Simulation summary

Calculations on the reaction Ir(cod)(Cp)* → Ir(cod)* + (Cp)* on Ir(111) precovered with 1.2 (Cp) per nm² (1.61 nm² cell, cod: 1,5-cyclooctadiene) with optB88-vdW//rev-vdW-DF2 (remark: the same calculation in rev-vdW-DF2 missed its lab check on clean surfaces' barriers; DFT didn't follow the whole path) yield an activation barrier relative to the adsorbed reactant of 1.13 eV.